Within HSE06+D3, a two-dimensional crystal of HfTeSe4 (space group C2/m) (layer number N = 1) is found to have a calculated bandgap energy of 1.50 eV.

Within HSE12+SOC, the Ag-Au-Cu-In compound AgAuCu2In8 (space group I4/mmm) is found to have a calculated bandgap energy of 0.00 eV.

the In-Mn-Rh compound InMn2Rh3 (space group P4/mmm) was studied in r²SCAN, where its calculated bandgap energy equals 0.00 eV.

A (11-20)-oriented surface of zirconium niobium aluminum carbide (ZrNbAlC) (space group P-6m2) (6.3 Å thick film) was studied in HSE, where its calculated bandgap energy equals 0.00 eV.

A (010)-oriented surface of niobium titanium carbide (NbTi5C6) (space group C2/m) (9.2 Å thick film) was studied in v2-sregTM, where its calculated bandgap energy equals 0.00 eV.

manganese tin oxide (Mn2Sn3O8) (space group C2/m) was studied in HSE12s, where its calculated bandgap energy equals 2.62 eV.

hafnium zirconium nitride (Hf2ZrN4) (space group Cmcm) was studied in HSE, where its calculated bandgap energy equals 0.76 eV.

Within GGA-PBEsol, a (010)-oriented surface of lanthanum oxide (LaO2) (space group Immm) (13.2 Å thick film) is found to have a calculated bandgap energy of 3.01 eV.

Within HSE03, the Y3Sb2S (10-10) surface (space group P-3m1) (7.2 Å thick film) is found to have a calculated bandgap energy of 0.00 eV.

A (001)-oriented surface of barium indium oxide (Ba4InO) (space group I41/a) (18.0 Å thick film) was studied in HSE, where its calculated bandgap energy equals 0.00 eV.

A (110)-oriented surface of Ir-Cu-Al compound IrCuAl2 (space group Cmme) (8.6 Å thick film) was studied in GGA-PBEsol, where its calculated bandgap energy equals 0.00 eV.

Within HSE, ordered Ga0.5Al1.5NAs (space group Cmm2) is found to have a calculated bandgap energy of 0.00 eV.